compound & space group & case & method & ionisation energy [eV] \\
\hline
tetragonal ordered Sn₀.₅Ge₀.₅O₂ & I-4m2, tetragonal & (100) surface plane, film thickness 7.8 Å & HSE06@PBE & 8.10 \\